First-principles data

intermetallic MgZnGa3 in P2_1/m, No. 11
functional: r2SCAN
imaginary part of the dielectric constant due to interband transitions at 0.5 eV: 118
imaginary part of the dielectric constant due to interband transitions at 0.75 eV: 105
imaginary part of the dielectric constant due to interband transitions at 1 eV: 95
imaginary part of the dielectric constant due to interband transitions at 1.25 eV: 77
imaginary part of the dielectric constant due to interband transitions at 1.5 eV: 55
imaginary part of the dielectric constant due to interband transitions at 2 eV: 28

zirconium manganese phosphide ZrMn5P3 in P2_1/m, No. 11
functional: r2SCAN
zirconium site moment: -0.04 Bohr magnetons

silver gallium vanadium oxide AgGa2VO6 in C2/c, No. 15
functional: r2SCAN
splitting of the top two valence bands: 0.00 eV

ScRhAu2 in I4/mmm
functional: r2SCAN
mean Sc Bader volume: 9.9 Å3
mean Rh Bader volume: 18.1 Å3
mean Au Bader volume: 19.3 Å3